SiBr2Cl in C2/m, under 2 GPa
functional: DFT (LDA)
volume: 24.6 Å³/atom

Mg5ZnO6 in P4/mmm
functional: DFT-r2SCAN
formation enthalpy: -2.79 eV per atom

SrMnRuAs2 in F222
functional: DFT (LDA)
remark: not the ground state; doubtful: it includes the strain energy of another functional's geometry
formation enthalpy: -0.57 eV per atom

NiIrTa in Imm2
functional: DFT-PBEsol
remark: without LO-TO splitting
highest Γ-point phonon frequency: 215 1/cm

AgTi6Ge in P-6m2, same cell size and shape as Ti6AgSn
functional: DFT-PBEsol
remark: doubtful
resistivity ρ at 300 K: 125.9 μΩ·cm

LiAgTe in P-6m2
functional: r²SCAN+SOC
volume: 26.1 Å³/atom

CoZr2Si2 in C2/m, under uniaxial strain of -3% in the [100] direction
functional: GAM
volume: 15.0 Å³/atom

beta1-AlCu3 in Fm-3m, under uniaxial strain of -1% in the [001] direction
functional: DFT-HSE06
remark: doubtful: the k-mesh, or the interpolation on it, may be too coarse
strain energy: 0.001 meV/atom
applied uniaxial stress (σ > 0 for tension): -0.319 GPa

RuV3 in Cmcm
functional: DFT-r2SCAN
formation enthalpy: -0.34 eV per atom

Ruddlesden–Popper antiperovskite Li7O2Br3
functional: HSE06+BSE
E_b (lowest direct exciton): 0.629 eV
lowest bright exciton energy: 5.717 eV
refractive index at λ = 589 nm from the Bethe–Salpeter equation: 1.985

Zn3PbSe2Te2 in Cm
functional: DFT-r2SCAN
direction-averaged hole mass m_h (harmonic mean): 0.666 mₑ
highest zone-center phonon frequency of the computed cell: 208.0 1/cm

CdAgLaSb2 in P3m1, under 4 GPa
functional: DFT (LDA)
remark: without LO-TO splitting
highest Γ-point phonon frequency: 173 1/cm